Compound; Space group; System; Functional; Remark; Result
W2CoNi2Si4; Imm2, orthorhombic; -; PET-OMat-S (machine-learned potential); -; "shear modulus (Hill average) 54.48 GPa; Young's modulus (Hill average) 148.5 GPa; Poisson's ratio (Hill average) 0.363; longitudinal speed of sound in a polycrystal 5.452 km/s; transverse speed of sound in a polycrystal 2.531 km/s; elastic Debye temperature 350.1 K"
stibnite Sb2S3; Pnma; sheet, 1 layer; rev-vdW-DF2; -; cleavage energy 0.51 J/m²
LiCrBr4; P2/m, monoclinic; atomically thin sheet, 3-layer stack; LDA+U; -; calculated band gap 0.99 eV
La4Zr3TiSi4; I-42m, tetragonal; -; SCAN+rVV10; -; "density of states within about 0.4 eV of the Fermi level 1.107 states/eV per atom; energy of mixing from LaZrSi and LaTiSi in the P4/nmm structure 8.182 meV/atom"
ZnVO3; Pnma, orthorhombic; -; HSEsol; -; magnetic moment 0.20 μB per atom
ScRh3C; Pm-3m; Ti substituting for Sc, 1 in 8; DFT-r2SCAN; -; "lattice constant a 4.065 Å; mean distance from the doped site to its 12 nearest neighbours 2.805 Å; change in volume per atom -0.311 %"
ScSbSe2S; Pm, monoclinic; -; rVV10; -; "hole mass (harmonic mean over directions) 0.567 m_e; shear modulus (Hill average) 16.02 GPa; Young's modulus (Hill average) 41.71 GPa; highest zone-centre vibration of the computed cell 273.0 cm⁻¹; energy of mixing from ScSbSe3 and ScSbS3 in the P21/m structure 5.985 meV/atom; Poisson's ratio (Hill average) 0.302"
La6Sb5Se; C2/m; Y substituting for La (site 1 of 2), 1 in 18; BEEF-vdW; -; density of states within about 0.4 eV of the Fermi level 0.297 states/eV per atom
Cs2PdH2; Pnnm; neutral Cs vacancy, 30-atom cell, from the pure elements; DFT-HSE06; doubtful: it includes the strain energy of another functional's geometry; formation energy 2.68 eV
MgZr3; Pmmn, orthorhombic; -; DFT-r2SCAN; -; volume 22.7 Å³ per atom
GeSb4Se7; P-3m1; S substituting for Se (site 1 of 4), 1 in 21; DFT-HSE06; -; "calculated widest gap near the Fermi level 0.378 eV; calculated gap between filled and empty levels 0.378 eV"
SrAu4Zn6; P-6m2, hexagonal; Cd at the Au position (9-fold site), doped with 8.33% cadmium; MS-B86bl; -; density of states within about 0.4 eV of the Fermi level 0.357 states/eV per atom
Ba2HgAsSb; P2_1/m, monoclinic; (010) surface, d_slab = 9.4 Å; DFT-HSE06; -; electron affinity 2.75 eV
Cd3HgS3Te; Pmm2; -; DFT-PBEsol; -; bulk modulus 55 GPa
CaPdAl2Si; Fmm2, orthorhombic; -; DFT-r2SCAN; -; elastic Debye temperature 453.7 K
OsHCl6; C2/m, monoclinic; -; DFT (LDA); doubtful; formation energy -0.88 eV per atom
K2HgSiTe4; I-42m, tetragonal; In at the Hg position, 1 out of 4; rev-vdW-DF2; doubtful: it includes the strain energy of another functional's geometry; substitution energy -0.23 eV
RhGe; Pnma; (001) surface, 12.9 Å film; DFT-r2SCAN; -; surface energy 1.65 J/m²
hexagonal Ni3N; -; -; HISS; -; density of states within about 0.4 eV of the Fermi level 0.349 states/eV per atom
CaNiSb2; P4/nmm, tetragonal; -; DFT-r2SCAN; -; density of states within about 0.4 eV of the Fermi level 0.541 states/eV per atom
Ba3InSb2O9; P-3m1, trigonal; Cs at the Ba position (site 1 of 2), doped with 16.7% cesium; AM05; -; density of states within about 0.4 eV of the Fermi level 0.037 states/eV per atom
NpSi; Cmcm, orthorhombic; -; DFT-r2SCAN; -; density of states within about 0.2 eV of the Fermi level 1.839 states/eV per atom
AgTeF6; Fm-3m, cubic; -; DFT-PBEsol; -; volume 19.5 Å³ per atom
Pt2Au3Ag2; C2/m, monoclinic; (100) surface, d_slab = 9.5 Å; DFT-PBEsol; -; calculated band gap 0.00 eV
RuIr2Co2; -; (0001)-cut slab, ~10 Å thick, indexed on the ordered crystal's axes; DFT-HSE06; -; magnetic moment 1.32 μB per atom
LiFeSn2O6; C2/c; Ru substituting for Fe, 1 in 4; DFT-HSE06; "not the ground state; doubtful: it includes the strain energy of another functional's geometry"; substitution energy 2.67 eV
L12 TiRh3; -; -; DFT-PBEsol; -; density of states within about 0.4 eV of the Fermi level 0.889 states/eV per atom
V2Mo2Si7Ge; Cm, monoclinic; -; PET-OMat-S (machine-learned potential); -; volume 13.5 Å³ per atom
FeAg3F7; Cmmm, orthorhombic; neutral vacant Ag site (8-fold site), 33-atom simulation cell; rMS-RPBEl; not the ground state; "density of states within about 0.4 eV of the Fermi level 0.277 states/eV per atom; spin polarisation near the Fermi level 73.51 %; net spin moment of the cell 11 μB; largest spin moment on one atom 4.225 μB"
Y3ScIr4; P4/mmm; (110) surface, 6.9 Å film; PET-OMat-S (machine-learned potential); -; surface energy 1.41 J/m²
SrCaSi; P-62m; -; DFT-HSE06; -; calculated band gap 0.38 eV
Cu4In2SnBi; Pmm2; -; MACE-MPA-0 (machine-learned potential); -; volume 19.9 Å³ per atom